{"formula": "tetragonal AgCu₂Ga", "sg": "P4/mmm", "case": "+3% isotropic strain within the (001) plane", "xc": "DFT (PBEsol)", "remark": "doubtful", "strain-induced change in total energy [meV/atom]": 2.840}